Computed values

IrSbSe4 (space group C2/m), Ir-193 Mossbauer data by r²SCAN+rVV10 => ΔE_Q(Ir) 1.05 mm/s, electric field gradient (EFG) V_zz at iridium nuclei 6.51 ×10²¹ V/m², iridium electric field gradient (EFG) asymmetry parameter 0.55
Li2TiV2O6 (space group P-1) by r²SCAN+SOC => MAE per unit volume 0.11 MJ/m³, magnetic anisotropy energy (MAE) 0.038 meV per magnetic atom
V2Co3Al (space group Cmmm) by r²SCAN+SOC => MAE per unit volume 0.036 MJ/m³, magnetic anisotropy energy (MAE) 0.0054 meV per magnetic atom, μ₀H_a 0.14 T, magnetic hardness parameter κ 0.32, upper bound on (BH)_max 57 kJ/m³
BaLa2 (space group I4/mmm) by r2SCAN meta-GGA => plasma frequency 1.93 eV, r.m.s. Fermi speed 2.42 ×10⁵ m/s, ρ·λ 34.5 ×10⁻¹⁶ Ω m², ħω_p,min 1.60 eV, ħω_p (max) 2.08 eV, best-axis ρλ 30.3 ×10⁻¹⁶ Ω m²